1. polar orthorhombic zirconium dioxide, Sr substitutional on Zr, with the pure elements as reservoirs: r²SCAN with HSE06 band edges (remark: not checked against measurements) formation energy with Fermi level in mid gap 4.15 eV, most stable charge with Fermi level in mid gap -2 e